Simulation summary

r2SCAN+rVV10 run on Cmce Bi2TeO6(010) on Fm-3m Ar(100) finished: separation work = 0.157 J m⁻², smallest cross-interface atomic separation = 3.35 Å, interface dipole = 0.337 eV
r2SCAN+rVV10 run on tetragonal K2PtCl4(100)/cubic GaAs(111)A interface, lattice match 2 finished: separation work = 0.230 J m⁻², smallest cross-interface atomic separation = 3.16 Å, interface dipole = -1.37 eV
r2SCAN+rVV10 run on P63/mmc Nb4AlC3(0001) on I-42d AgGaSe2(103), fit 2 (remark: this method failed a lab check: work of separation) finished: separation work = 2.66 J m⁻²
r2SCAN+rVV10 run on Ir(111)–scheelite-structured SrMoO4(112) interface (remark: this method failed a lab check: a work of adhesion's change between two substrates) finished: ideal work of separation (W_sep) = 0.770 J m⁻², effective work of adhesion min(W_sep, 2γ_metal) = 0.771 J m⁻², equilibrium contact angle = 137 deg
r2SCAN+rVV10 run on monoclinic Nb2Se3(10-1)/monoclinic Ag2SiS3(001) interface (remark: this method failed a lab check: work of separation) finished: separation work = 0.370 J m⁻²
r2SCAN+rVV10 run on Pnma LaFeO3(110) on R-3 NaBiO3(0001) finished: separation work = 0.925 J m⁻², smallest cross-interface atomic separation = 2.25 Å, interface dipole = 0.100 eV
r2SCAN+rVV10 run on Pm-3m NiAl(110) on Pnma TiSi(001) finished: separation work = 2.84 J m⁻², smallest cross-interface atomic separation = 2.22 Å, contact potential difference V_CPD = 0.956 eV
r2SCAN+rVV10 run on hexagonal NbN(10-10)/rhombohedral In6WO12(11-20) interface (remark: this method failed a lab check: work of separation) finished: separation work = 0.999 J m⁻²
r2SCAN+rVV10 run on Pnma YF3(010) on Cmce KO(010), fit 3 finished: separation work = 0.405 J m⁻², smallest cross-interface atomic separation = 2.09 Å, interface dipole = 2.08 eV
r2SCAN+rVV10 run on cubic ScAs(100)/hexagonal WC(10-10) interface finished: separation work = 1.99 J m⁻², smallest cross-interface atomic separation = 2.02 Å, contact potential difference V_CPD = -1.13 eV
r2SCAN+rVV10 run on cubic Mg3P2(110)/cubic MgAl2O4(110) interface finished: separation work = 1.58 J m⁻², smallest cross-interface atomic separation = 1.91 Å, interface dipole = 0.563 eV
r2SCAN+rVV10 run on P4mm BaTiO3(100) on P42/nmc Zn3P2(001) finished: separation work = 0.953 J m⁻², smallest cross-interface atomic separation = 1.94 Å, interface dipole = -2.32 eV
r2SCAN+rVV10 run on tetragonal PdHg(101)/fcc Cu(111) interface, lattice match 3 finished: separation work = 2.60 J m⁻², smallest cross-interface atomic separation = 2.47 Å, contact potential difference V_CPD = -0.327 eV
r2SCAN+rVV10 run on face-centered cubic Al(111)/monoclinic MoO2(10-1) interface, lattice match 2 finished: separation work = 2.80 J m⁻², smallest cross-interface atomic separation = 1.84 Å, contact potential difference V_CPD = -0.700 eV
r2SCAN+rVV10 run on cubic MgAg(110)/orthorhombic BaPd(010) interface finished: separation work = 1.09 J m⁻², smallest cross-interface atomic separation = 2.69 Å, contact potential difference V_CPD = 2.06 eV
r2SCAN+rVV10 run on cubic ThO2(111)/cubic BaF2(111) interface finished: separation work = 0.465 J m⁻², smallest cross-interface atomic separation = 2.39 Å, interface dipole = 0.893 eV
r2SCAN+rVV10 run on R-3c Al6Ge5(10-11) on P63mc GaN(11-20) finished: separation work = 2.35 J m⁻², smallest cross-interface atomic separation = 1.85 Å, interface dipole = 0.144 eV
r2SCAN+rVV10 run on 3C-Ag(111)/rhombohedral Ga2O3(0001) interface (remark: this method failed a lab check: work of separation) finished: separation work = 1.14 J m⁻²
r2SCAN+rVV10 run on hexagonal Ru(10-10)/hexagonal close-packed Os(10-10) interface, lattice match 2 finished: separation work = 7.77 J m⁻², smallest cross-interface atomic separation = 2.66 Å, contact potential difference V_CPD = -0.388 eV
r2SCAN+rVV10 run on cubic Pd3Sn(100)/tetragonal Zr2Ni(101) interface, lattice match 2 finished: separation work = 4.31 J m⁻², smallest cross-interface atomic separation = 2.46 Å, contact potential difference V_CPD = 1.42 eV
r2SCAN+rVV10 run on TiN(001)–Ta-terminated ε-Fe2N-structured Ta2N(0001) interface finished: ideal work of separation (W_sep) = 3.35 J m⁻², interfacial separation = 2.03 Å
r2SCAN+rVV10 run on hexagonal YSi2(10-10)/t-ZrO2(100) interface, lattice match 3 (remark: this method failed a lab check: work of separation) finished: separation work = 1.11 J m⁻²
r2SCAN+rVV10 run on Cu(001)–monoclinic tungsten trioxide-structured WO3(−101) interface (remark: this method failed a lab check: a work of adhesion's change between two substrates) finished: ideal work of separation (W_sep) = 0.860 J m⁻², effective work of adhesion min(W_sep, 2γ_metal) = 0.860 J m⁻², equilibrium contact angle = 125 deg
r2SCAN+rVV10 run on Pnma Sb2S3(100) on P-4m2 AlInP2(100) [zincblende (110)] finished: separation work = 0.374 J m⁻², smallest cross-interface atomic separation = 2.12 Å, interface dipole = -0.0575 eV
r2SCAN+rVV10 run on trigonal GaPO4(0001)/hexagonal MoSe2(0001) interface finished: separation work = 0.273 J m⁻², smallest cross-interface atomic separation = 2.71 Å, interface dipole = 0.992 eV
r2SCAN+rVV10 run on rhombohedral BaTiF6(11-20)/rhombohedral BaSnF6(11-20) interface finished: separation work = 0.781 J m⁻², smallest cross-interface atomic separation = 2.69 Å, interface dipole = 0.0815 eV
r2SCAN+rVV10 run on I-42d CdSnAs2(110) on Fm-3m PbSe(110) finished: separation work = 0.901 J m⁻², smallest cross-interface atomic separation = 2.64 Å, interface dipole = 0.434 eV
r2SCAN+rVV10 run on hexagonal Ba4Ta2O9(10-10)/cubic InP(110) interface finished: separation work = 0.683 J m⁻², smallest cross-interface atomic separation = 2.15 Å, interface dipole = -2.11 eV
r2SCAN+rVV10 run on orthorhombic ScGe(010)/cubic CoAl(110) interface finished: separation work = 2.56 J m⁻², smallest cross-interface atomic separation = 2.42 Å, contact potential difference V_CPD = -2.16 eV
r2SCAN+rVV10 run on Fm-3m Au(100) on P42/mnm ZnSb2O6(100) (remark: this method failed a lab check: work of separation) finished: separation work = 0.869 J m⁻²
r2SCAN+rVV10 run on cubic CoSi2(110)/body-centered cubic W(110) interface, lattice match 2 finished: separation work = 4.81 J m⁻², smallest cross-interface atomic separation = 2.50 Å, contact potential difference V_CPD = -0.0108 eV
r2SCAN+rVV10 run on Cu(111) on CaO(110) (rock salt structure) (remark: this method failed a lab check: a work of adhesion's change between two substrates) finished: ideal work of separation (W_sep) = 1.35 J m⁻², effective work of adhesion min(W_sep, 2γ_metal) = 1.35 J m⁻², equilibrium contact angle = 106 deg